{"compound": "dinickel silicide", "space_group": "Pnma", "system": "substitutional Al impurity at the Ni site (Al_Ni), Ni site, Wyckoff 4c, nearest neighbor Si, dNN = 2.29 Å", "method": "RPBE + defect scattering theory", "remark": "not checked against measurements", "orientationally averaged specific residual resistivity (dilute limit) [μΩ cm per at.%]": 14.7}